At the MACE-MPA-0 (machine-learned potential) level, LiGa3 in Pm-3m shows a bulk elastic modulus of 42 GPa.
According to rigid-ion Morse (force field), ordered Mg0.75Zn0.25O in Cmmm ((001)-plane biaxial strain: -3%, cell clamped out of plane) has a strain energy of 24.19 meV per atom and an average in-plane normal stress (+ tensile, − compressive) of -14.84 GPa.
According to PBE+D3(BJ), ordered MoS1.25Se0.75 in Pm has a reciprocal of the direction-averaged inverse hole effective mass of 0.792 m₀.
According to HSE06 hybrid DFT, a 2D form of GeBi2Te4 (remark: doubtful) has a conduction band minimum below the vacuum level of 4.6 eV.